compound & symmetry & case & method & remark & result \\
\hline
MoTe$_{2}$ & P$\bar{6}$m2, #187 & H$_{\mathrm{i}}$ defect & HSE & - & E(1+/0) - E$_{VBM}$ 0.89 eV; E$_{CBM}$ - E(1+/0) 0.38 eV \\
K2LiInAs2 & Cmce & In vacancy & r²SCAN+rVV10 with HSE06 band edges & - & E(2+/1+) - E$_{VBM}$ 0.19 eV; E$_{CBM}$ - E(2+/1+) 1.22 eV; E(2−/3−) - E$_{VBM}$ 0.80 eV; E$_{CBM}$ - E(2−/3−) 0.61 eV \\
AlN & - & Al$_{\mathrm{i}}$ defect & DD-RSH-CAM & - & E(3+/1+) - E$_{VBM}$ 4.28 eV; E$_{CBM}$ - E(3+/1+) 2.19 eV; E(1+/0) - E$_{VBM}$ 5.58 eV; E$_{CBM}$ - E(1+/0) 0.89 eV \\
Cd$_{2}$Se$_{3}$Zn & Imm2, #44 & Se$_{\mathrm{Cd}}$ defect & r²SCAN+rVV10 with HSE06 band edges & - & E(2+/1+) - E$_{VBM}$ 0.08 eV; E$_{CBM}$ - E(2+/1+) 1.63 eV; E(1+/0) - E$_{VBM}$ 0.44 eV; E$_{CBM}$ - E(1+/0) 1.27 eV; E(0/2−) - E$_{VBM}$ 1.57 eV; E$_{CBM}$ - E(0/2−) 0.14 eV \\
polar orthorhombic HfO$_{2}$ & Pca2$_{1}$, #29 & N$_{\mathrm{O}}$ defect, site 4a: 0.13 0.43 0.36 & HSE & further charges may be stable & E(0/1−) - E$_{VBM}$ 2.29 eV; E$_{CBM}$ - E(0/1−) 3.79 eV \\
GaS$_{6}$Y$_{3}$ & Cmc2$_{1}$, #36 & Va$_{\mathrm{Y}}$ defect, site 8b, x/a = 0.18, y/b = 0.4, z/c = 0.09 & HSE & further charges may be stable & E(3+/1+) - E$_{VBM}$ 0.62 eV; E$_{CBM}$ - E(3+/1+) 2.48 eV; E(1+/1−) - E$_{VBM}$ 1.16 eV; E$_{CBM}$ - E(1+/1−) 1.93 eV; E(1−/3−) - E$_{VBM}$ 1.75 eV; E$_{CBM}$ - E(1−/3−) 1.34 eV \\
As$_{4}$CdGa$_{4}$S & R3m, #160 & In$_{\mathrm{Cd}}$ defect & r²SCAN with HSE06 band edges & - & E(1+/0) - E$_{VBM}$ 1.23 eV; E$_{CBM}$ - E(1+/0) 0.01 eV \\
ordered Mg$_{0.5}$Cd$_{0.25}$Zn$_{0.25}$S & I$\bar{4}$2m, #121 & Li$_{\mathrm{Cd}}$ defect & r²SCAN with HSE06 band edges & further charges may be stable & E(0/1−) - E$_{VBM}$ 0.87 eV; E$_{CBM}$ - E(0/1−) 2.59 eV \\
KGeO(PO4) & Pna21 & Sb on Ge's site, site 4a at 0.13 0.5 0.56 & HSE & - & E(1+/1−) - E$_{VBM}$ 3.95 eV; E$_{CBM}$ - E(1+/1−) 1.69 eV \\
GaInO$_{4}$Zn & Cmcm, #63 & In$_{\mathrm{Zn}}$ defect & HSE & - & E(1+/0) - E$_{VBM}$ 2.72 eV; E$_{CBM}$ - E(1+/0) 0.02 eV \\
InAl7N8 & Cm & Dy on In's site & HSE & 4f levels left out & E(1+/0) - E$_{VBM}$ 0.32 eV; E$_{CBM}$ - E(1+/0) 4.23 eV \\
CdPSb & C2, #5 & S$_{\mathrm{P}}$ defect & HSE & - & E(1+/0) - E$_{VBM}$ 0.71 eV; E$_{CBM}$ - E(1+/0) 0.00 eV \\